Calculated properties

Ti2VSe4 in Cm by r2SCAN → C11 123 GPa, C12 36.2 GPa, C13 37.8 GPa, C22 115 GPa, C23 42.0 GPa, C33 130 GPa
orthorhombic Ba₂PtSi₃ in Fmmm by r2SCAN → C44 30.6 GPa, C55 48.2 GPa, C66 29.2 GPa
monoclinic BiCuO₃ in P2₁/c by r2SCAN → C44 31.0 GPa, C55 38.4 GPa, C66 41.3 GPa, C15 14.4 GPa, C25 -10.2 GPa, C35 19.6 GPa
sarabauite (CaSb₁₀O₁₀S₆) by r2SCAN → C46 -0.2 GPa
Sr2CuOsO6 in I4/m by r2SCAN → C16 -0.6 GPa
hexagonal niobium ditelluride in P6₃/mmc by r2SCAN+rVV10 → C11 105 GPa, C12 27.6 GPa, C13 11.5 GPa, C33 26.3 GPa, C44 14.8 GPa
tetragonal FeNi₉Ge₂ in P4/mmm by r2SCAN → C11 311 GPa, C12 159 GPa, C13 165 GPa, C33 303 GPa, C44 126 GPa, C66 125 GPa
trigonal La₃In₂Ga in P3̄m1 by r2SCAN → C11 94.2 GPa, C12 37.2 GPa, C13 26.0 GPa, C33 107 GPa, C44 21.5 GPa, C14 13.8 GPa
tetragonal V₅Mo₂Ir in I4/mmm by r2SCAN → C11 458 GPa, C12 137 GPa, C13 149 GPa, C33 440 GPa, C44 82.7 GPa, C66 83.4 GPa
orthorhombic BaAgAuS₂ in Cmme by r2SCAN → C11 70.2 GPa, C12 28.2 GPa, C13 39.5 GPa, C22 113 GPa, C23 61.3 GPa, C33 88.3 GPa
orthorhombic Mg₃VO₄ in Cmmm by r2SCAN+U → C11 356 GPa, C12 89.3 GPa, C13 84.2 GPa, C22 335 GPa, C23 87.4 GPa, C33 332 GPa
orthorhombic BiSc₂WO₈ in Cmmm by r2SCAN → C44 77.2 GPa, C55 87.3 GPa, C66 34.5 GPa
rhombohedral PdSc₃O₆ in R3̄ by r2SCAN → C15 0.3 GPa
monoclinic NaSrCrF₆ in P2₁/c by r2SCAN+U → C44 30.3 GPa, C55 29.0 GPa, C66 28.3 GPa, C15 14.4 GPa, C25 -0.3 GPa, C35 11.4 GPa
ScAl2Sn in I4/mmm by r2SCAN → C11 154 GPa, C12 75.1 GPa, C13 36.9 GPa, C33 154 GPa, C44 61.2 GPa, C66 97.0 GPa
trigonal YAgNiF₆ in P3̄1c by r2SCAN+U → C11 105 GPa, C12 69.7 GPa, C13 39.1 GPa, C33 37.7 GPa, C44 13.1 GPa, C15 3.9 GPa